DFT results

Calculations on the reaction GeCl2(g) → GeCl2* (addition to dangling bonds; the Ge atom bridges the two sites) at neighbouring atoms of two dimers in one row (bare Ge and bare Ge) on clean (001) surface of silicon with 2×1 periodicity (A = 2.36 nm² per surface cell) with r2SCAN+rVV10 (remark: not checked against measurements; a state with two lone dangling bonds may have a lower, spin-polarized form) yield a reaction energy relative to the separated reactants of -1.68 eV.